Simulation summary

Crystal & Space group & Case & Method & Result \\
\hline
Au2 In1 Sn1 & Pmmn & (0 1 1) facet, terminated by In over 2 Au & r²SCAN & outer atoms move out from slab middle (In) 0.01 Å \\
V2CP MAX phase & - & (10-10) facet, terminated by P (out of V2P) over 2 V (out of V2P) and 2 C & r²SCAN & outer atoms move out from slab middle (P) 0.10 Å \\
Sc2 Y1 & C2/m & (1 0 0) facet, terminated by Y over Sc & r²SCAN & outer atoms move out from slab middle (Y) -0.02 Å \\
K3 Na1 O8 S2 & P-3m1 & (0001) facet, terminated by a half-occupied layer of K over O & r²SCAN & outer atoms move out from slab middle (K) -0.21 Å \\
Ga2 Ni1 Se4 & P-3m1 & (0001) facet, terminated by Se over Ga & r2SCAN+rVV10 & outer atoms move out from slab middle (Se) 0.00 Å \\
Ca3 Mg1 O4 & Pmmm & (1 0 2) facet, terminated by Ca3 Mg1 O4 over Ca3 Mg1 O4 & r²SCAN & outer atoms move out from slab middle (Ca) 0.03 Å; outer atoms move out from slab middle (Mg) -0.27 Å \\
Se5 Sn1 Sr4 & I4 & (1 3 0) facet, terminated by Se5 Sn1 Sr4 over Se5 Sn1 Sr4 & r2SCAN+rVV10 & outer atoms move out from slab middle (Se) 0.00 Å; outer atoms move out from slab middle (Sr) -0.06 Å; outer atoms move out from slab middle (Sn) -0.18 Å \\
Sc2(CN2)3 & R-3c & (01-12) surface, ending in N over C & r²SCAN & outer atoms move out from slab middle (N) -0.17 Å \\
B1 In1 La3 & Pm-3m & (1 1 0) facet, terminated by a half-occupied layer of La over LaInB & r²SCAN & outer atoms move out from slab middle (La) -0.56 Å \\
WFe2 Laves phase & - & (10-11) facet, terminated by a half-occupied layer of Fe over 2 Fe & r²SCAN & outer atoms move out from slab middle (Fe) -0.21 Å \\
I3 Y1 & R-3 & (0001) facet, terminated by 3 I over 2 Y & r2SCAN+rVV10 & outer atoms move out from slab middle (I) 0.00 Å \\
Ge1 O5 Y2 & C2/c & (2 0 -1) facet, terminated by O over O & r²SCAN & outer atoms move out from slab middle (O) -0.43 Å \\
HfPdSb & Pnma & (100) surface, ending in Hf over Pd & r²SCAN & outer atoms move out from slab middle (Hf) -0.49 Å \\
B2 Rh2 Sr1 & Fddd & (0 0 1) facet, terminated by Rh over SrB2 & r²SCAN & outer atoms move out from slab middle (Rh) -0.27 Å \\
B4 Hf3 & Immm & (0 0 1) facet, terminated by Hf over B & r²SCAN & outer atoms move out from slab middle (Hf) -0.07 Å \\
C4 Nb4 Sc1 & I4/m & (3 1 0) facet, terminated by Nb over ScNb2C4 & r²SCAN & outer atoms move out from slab middle (Nb) -0.26 Å \\
Ag3 P1 Se4 & Pmn2_1 & (0 1 0) facet, terminated by 2 Se over 2 Ag & r²SCAN & outer atoms move out from slab middle (Se) 0.05 Å \\
Ca3Cu2Zn2P4 & P-3m1 & (01-13) surface, ending in Zn over P & r²SCAN & outer atoms move out from slab middle (Zn) -0.45 Å \\
Ca2 Ga1 Mo1 O6 & P2_1/c & (0 0 1) facet, terminated by a half-occupied layer of Ca2O2 over 2 O & r2SCAN+U & outer atoms move out from slab middle (Ca) -0.32 Å; outer atoms move out from slab middle (O) -0.08 Å \\
C1 N1 Zr4 & Imma & (1 0 1) facet, terminated by a half-occupied layer of C over 4 Zr & r²SCAN & outer atoms move out from slab middle (C) -0.26 Å \\
B1 Cl2 H4 K1 Zn1 & P2_1/m & (1 0 0) facet, terminated by a half-occupied layer of K over H and Cl & r²SCAN & outer atoms move out from slab middle (K) -0.45 Å \\
MnSiN2 & Pna21 & (010) surface, ending in N over MnSi & r²SCAN & outer atoms move out from slab middle (N) -0.02 Å \\
La2Fe2Si2C & C2/m & (100) surface, ending in half a plane of C over La & r²SCAN & outer atoms move out from slab middle (C) -0.78 Å \\
Pd1 Se6 Ta2 & C2/m & (2 0 -1) facet, terminated by Se over 2 Se & r2SCAN+rVV10 & outer atoms move out from slab middle (Se) 0.02 Å \\